Simulation summary

AlN (aluminum nitride), S_N-Li_Al complex, q = +1, S = 1, approx. Cs point group; DD-PBE0 on HSE06 geometries; net spin on all the Al atoms: 0.03 electrons; net spin on all the Li atoms: 0.06 electrons; net spin on all the N atoms: 1.79 electrons; net spin on all the S atoms: 0.12 electrons
alpha-Al2O3 [R-3c], interstitial Ni, charge +2, spin 1, about S6 symmetry; hybrid DFT (HSE06); net spin on all the Al atoms: -0.01 electrons; net spin on all the Ni atoms: 1.63 electrons; net spin on all the O atoms: 0.38 electrons